Task: estimate the DFT (r2SCAN) result for an ordered alloy with oxygen at a site fraction x = 1/16 on the germanium sublattice of Ge (Fd-3m, #227) (Ge15O, Imm2, net charge 0, shear plane (111), shear direction [11-2], other σij = 0) (remark: the cell distorts with no load, and only one orientation of that was followed; on a k-mesh that may miss the band edges).
Answer: theoretical band gap at 17.5% shear strain (highest occupied to lowest unoccupied level, zero if the dopant adds carriers) 0.00 eV, theoretical band gap at 21% shear strain (highest occupied to lowest unoccupied level, zero if the dopant adds carriers) 0.00 eV, theoretical band gap at 24.5% shear strain (highest occupied to lowest unoccupied level, zero if the dopant adds carriers) 0.00 eV, theoretical band gap at 28% shear strain (highest occupied to lowest unoccupied level, zero if the dopant adds carriers) 0.00 eV and theoretical band gap at 31.5% shear strain (highest occupied to lowest unoccupied level, zero if the dopant adds carriers) 0.00 eV

Q: What does DFT (r2SCAN) give for an ordered alloy with germanium at a site fraction x = 1/8 on the gallium sublattice of GaAs (F-43m, #216) (charge-neutral Ga7GeAs8 cell with F-43m symmetry, sheared on the (111) plane in the [11-2] direction, remaining stresses relaxed to zero) (remark: on a k-mesh that may miss the band edges)?
A: The theoretical band gap at 0% shear strain (highest occupied to lowest unoccupied level, zero if the dopant adds carriers) is 0.00 eV, the theoretical band gap at 1.4% shear strain (highest occupied to lowest unoccupied level, zero if the dopant adds carriers) is 0.00 eV, the theoretical band gap at 3.5% shear strain (highest occupied to lowest unoccupied level, zero if the dopant adds carriers) is 0.00 eV, the theoretical band gap at 7% shear strain (highest occupied to lowest unoccupied level, zero if the dopant adds carriers) is 0.00 eV, the theoretical band gap at 10.5% shear strain (highest occupied to lowest unoccupied level, zero if the dopant adds carriers) is 0.00 eV and the theoretical band gap at 14% shear strain (highest occupied to lowest unoccupied level, zero if the dopant adds carriers) is 0.00 eV.

As measured, undoped PtAl2 (Fm-3m) has a band gap of 0 eV (a metal, no gap).
Task: estimate the PBEsol + non-self-consistent spin-orbit coupling on rescaled r²SCAN geometries result for an unsupported nanowire of diameter 0.58 nm with its axis along [100], made of PtAl2 (Fm-3m, #225) (9-atom Al6Pt3 repeat unit).
Answer: theoretical band gap 0.34 eV

Q: What does r²SCAN+rVV10 give for SnS2 (P-3m1, #164) (1T polytype, shear on the (0001) plane along [2-1-10], all other stress components relaxed) (remark: the indices depend on the axes' setting, which may be turned 180° about c from the usual one; on a k-mesh that may miss the band edges)?
A: The theoretical bandgap under a shear strain of 0% is 1.73 eV, the theoretical bandgap under a shear strain of 1.4% is 1.73 eV, the theoretical bandgap under a shear strain of 3.5% is 1.73 eV, the theoretical bandgap under a shear strain of 5.2% is 1.74 eV, the theoretical bandgap under a shear strain of 6.1% is 1.73 eV and the theoretical bandgap under a shear strain of 7% is 1.72 eV.